Computed values

HSE predicts that one N atom replacing one O atom in amorphous In-Zn oxide (In:Zn atomic ratio 1:2) (O site with d(O–Zn) = 1.88 Å and d(O–In) = 2.03, 2.05 Å in the defect-free cell) (remark: a learned potential made the glass; not checked against measurements, and a related check on crystals missed; one site in one model) has a reaction energy of filling the O vacancy (negative if favourable) (from ½N2, charge 0 when empty and -1 when filled, Fermi level at the conduction band minimum) of 1.05 eV and a reaction energy of filling the O vacancy (negative if favourable) (from ½N2, charge +2 when empty and -1 when filled, Fermi level at the conduction band minimum) of 0.00 eV.